Computed values

| Compound | Symmetry | Theory | Result |
|---|---|---|---|
| CsNaBi | P-1 | HSE06 | calculated E_gap 0.48 eV |
| ordered Ba1.5Sr0.5Si | Pmc2_1 | r²SCAN | hole effective mass along a 0.46 m_e; hole mass along the b-axis 1.2 m_e; effective hole mass along the crystallographic c axis 1.6 m_e |
| Rh3Si2 | P-3m1 | r²SCAN | Rh 4d orbital occupancy per atom 8.4; occupied Rh 4d band center relative to the Fermi level -3.20 eV; Si 3p orbital occupancy per atom 2.6; occupied Si 3p band center relative to the Fermi level -4.78 eV |
| HgSn3SbP | P2_1/m | r2SCAN+rVV10 | average QTAIM atomic volume of Hg 29.4 Å^3; average QTAIM atomic volume of Sn 24.7 Å^3; average QTAIM atomic volume of Sb 33.4 Å^3; average QTAIM atomic volume of P 25.2 Å^3 |
| Ti10Si3Sb3 | P-62m | r²SCAN | atomic volume 17.0 Å3/atom |
| Mg3Ag3Au2 | Pmmm | r²SCAN | Drude plasma frequency 7.72 eV; √⟨v_F²⟩ 12.1 ×10⁵ m/s; product of electrical resistivity ρ and carrier mean free path λ 10.2 ×10⁻¹⁶ Ω m²; lowest plasma frequency ω_p 7.60 eV; largest principal plasma frequency 7.84 eV; figure of merit ρλ along the optimal transport axis 9.94 ×10⁻¹⁶ Ω m² |
| C10H11BrO2 | P2_1 | r2SCAN+rVV10 | Br 4p orbital occupancy per atom 5.0; occupied Br 4p band centre relative to the VBM -2.30 eV |
| HfCr2CP | Cmcm | r²SCAN | enthalpy of formation -0.55 eV/atom |